## TiMoC, (11-20) thin film, about 8 Å thick, with Zr for the outermost Ti
r²SCAN results
average DOS within approximately ±0.2 eV of the Fermi level: 0.671 states/eV per atom

## Ta3Nb4 (I4/mmm), (110) surface, 11.6 Å film
WC results
remark: doubtful
average DOS within approximately ±0.2 eV of the Fermi level: 1.458 states/eV per atom